Simulation summary

Crystal; Symmetry; Case; Functional; Result
antiperovskite FeCo3N; -; uniaxial strain ∥ [110]: +2.4%, transverse dimensions constant; DFT-PBEsol; "energy relative to the unstrained cell 6.724 meV/atom; uniaxial stress, positive in tension 8.735 GPa"
ZrRuCo4; F-43m; +2% biaxial strain in the (001) plane, other dimensions held; SevenNet-0 (machine-learned potential); "energy relative to the unstrained cell 12.02 meV/atom; mean in-plane stress, positive in tension 7.260 GPa"